First-principles data

Task: estimate the r²SCAN result for TiNbGaAl (Pmmm) (+1% biaxial strain in the (100) plane).
Answer: near-Fermi-level density of states (DOS, window half-width ≈ 0.2 eV) 0.521 states/eV per atom, average v<sub>F</sub> 5.104 10⁵ m/s, strain energy 1.196 meV per atom and average in-plane stress (tensile positive) 1.004 GPa

Task: estimate the MS1 result for PdPt<sub>2</sub>As<sub>2</sub> (R-3m).
Answer: near-Fermi-level density of states (DOS, window half-width ≈ 0.2 eV) 0.355 states/eV per atom

Task: estimate the PBEsol result for InS (I4/mmm).
Answer: near-Fermi-level density of states (DOS, window half-width ≈ 0.2 eV) 0.111 states/eV per atom

Q: What does PBEsol+SOC give for HfNb<sub>3</sub>Zn<sub>4</sub> (I4/mmm)?
A: The near-Fermi-level density of states (DOS, window half-width ≈ 0.2 eV) is 0.603 states/eV per atom.

Q: What does r²SCAN give for half-Heusler MgPtSb (+1% biaxial strain in the (110) plane, other dimensions held)?
A: The near-Fermi-level density of states (DOS, window half-width ≈ 0.2 eV) is 0.400 states/eV per atom, the average v<sub>F</sub> is 8.300 10⁵ m/s, the strain energy is 2.970 meV per atom and the average in-plane stress (tensile positive) is 2.228 GPa.

Q: What does r2SCAN+rVV10 give for YZrSn (P4/nmm) (on the lattice of YZrBi)?
A: The near-Fermi-level density of states (DOS, window half-width ≈ 0.2 eV) is 0.672 states/eV per atom.

Task: estimate the PBEsol result for BeCd<sub>3</sub>S<sub>2</sub>Se<sub>2</sub> (R3m).
Answer: near-Fermi-level density of states (DOS, window half-width ≈ 0.2 eV) 0.123 states/eV per atom

Task: estimate the HSEsol result for A15 Nb<sub>3</sub>Te.
Answer: near-Fermi-level density of states (DOS, window half-width ≈ 0.2 eV) 0.440 states/eV per atom

Task: estimate the rVV10 result for FeS (P4/nmm) (-1% uniaxial strain along [100]).
Answer: near-Fermi-level density of states (DOS, window half-width ≈ 0.2 eV) 0.554 states/eV per atom, average v<sub>F</sub> 2.977 10⁵ m/s, strain energy 0.468 meV per atom and stress along the uniaxial loading direction (positive for tension) -0.880 GPa

Task: estimate the PBEsol result for ordered RaFe<sub>2</sub>As<sub>0.5</sub>P<sub>1.5</sub> (Amm2).
Answer: near-Fermi-level density of states (DOS, window half-width ≈ 0.2 eV) 0.532 states/eV per atom

Q: What does MVS give for ScV<sub>5</sub> (Cmmm) (on the lattice of ScMo5)?
A: The near-Fermi-level density of states (DOS, window half-width ≈ 0.2 eV) is 1.516 states/eV per atom.

Task: estimate the r2SCAN+SOC result for Hf<sub>3</sub>Al<sub>2</sub>B<sub>4</sub> (R32) (+1.6% uniaxial strain along [1-100]).
Answer: near-Fermi-level density of states (DOS, window half-width ≈ 0.2 eV) 0.111 states/eV per atom, strain energy 2.902 meV per atom and stress along the uniaxial loading direction (positive for tension) 4.632 GPa